Simulation summary

formula & symmetry & functional & remark & formation energy [eV/atom] & lab value \\
\hline
SrMg2Pd & Cmcm & PBEsol & - & -0.4 & - \\
CoFeLa6Sn2 & I4mm & SevenNet-l3i5 (machine-learned potential) & doubtful & -0.4 & - \\
CdGa4P4Se & Cm & r2SCAN+D3(BJ) & doubtful: it includes the strain energy of another functional's geometry & -0.5 & - \\
ordered InSn0.5Ge0.5Te2 & P1 & MACE-MPA-0 (machine-learned potential) & - & -0.3 & - \\
NaO6Ta2Ti & Fm-3m & PBEsol & - & -2.4 & - \\
ordered Si2Se2.5S0.5 & C2/m & r²SCAN & - & -0.2 & - \\
Cs3O4Tc & I-42m & HSE06 & - & -1.6 & - \\
F5Rb2Ti & P4/mmm & r²SCAN & - & -3.4 & - \\
AsS & Fm-3m & HSE06+D3(BJ) & doubtful: it includes the strain energy of another functional's geometry & 0.2 & As4S4 (realgar, P21/c): formation enthalpy -33.533 kcal/mol (298 K) \\
CuPtF6 & P-1 & PBEsol & - & -1.4 & - \\
AuC6F5 & Cmcm & r2SCAN+D3(BJ) & - & -0.7 & - \\
CdSeSnTe & P63mc & r2SCAN+rVV10 & - & -0.3 & - \\
ordered Sn0.5Si0.5O2 & Cmmm & PBEsol & - & -2.2 & - \\
CoFe4Sb4 & I4/m & MACE-MPA-0 (machine-learned potential) & - & 0.0 & - \\
Ag2CdCu2InSc2 & P-4m2 & PBEsol & - & -0.3 & - \\
LiBiO2 & P4/nmm & RPA@r2SCAN & - & -1.6 & - \\